First-principles data

At the r2SCAN+rVV10 level, one He atom in amorphous Zr2Al2O7 (at one cell's bottleneck, in a ring of 1 Al, 3 Zr and 4 O atoms, centred 1.63 Å from the nearest atom of the undisturbed glass, closest contact He to O 1.90 Å) (remark: a learned potential made the glass) shows a length of the hop over the barrier of 2.5 Å, a largest net move of an atom of the glass in the hop over the barrier of 0.5 Å, a barrier of that single hop from its shallower side (at coarser settings) of 0.45 eV and a barrier of that single hop from its deeper side (at coarser settings) of 0.74 eV.

At the ωB97X-D3(BJ) level, the reactant complex of the gas-phase ligand exchange Pt(MeCp)(CH3)3 + AlI3 → Pt(MeCp)(CH3)2I + Al(CH3)I2 (spin singlet) shows an entropy at 298 K and 1 bar relative to the separated reactants of -208.7 J/(mol K), a Pt-I distance (additional bond between the two reactants) of 2.81 Å, a Pt-I Mayer bond order (additional bond between the two reactants) of 0.37, a C-Al distance (additional bond between the two reactants) of 2.00 Å, a C-Al Mayer bond order (additional bond between the two reactants) of 0.84 and a total Hirshfeld charge on the first reactant's atoms of 0.07 e.

At the r2SCAN+rVV10//rev-vdW-DF2 level, the reaction Ta(CH3CH(CH2)CH3)Br4* → Ta(CH3C(CH2)CH3)Br4* + H* on Al-terminated Al3Ta(110) (remark: the same calculation in rev-vdW-DF2 missed its lab check; the barrier may be too low, as DFT didn't follow the whole path) shows an activation barrier from the adsorbed reactant of 1.82 eV.

At the r2SCAN-D4//ωB97X-D3(BJ) level, the gas-phase ion-pair formation e⁻ + OsCp → Os⁺ + Cp⁻ + e⁻ (remark: not checked against measurements; a structure keeps a stray imaginary mode) shows a thermochemical threshold energy at 0 K of 10.04 eV.